Calculated properties

Crystal  Symmetry  Functional  Magnetic moment [μB/atom]
Ta3Fe  P4/mmm  PBEsol+SOC  0.1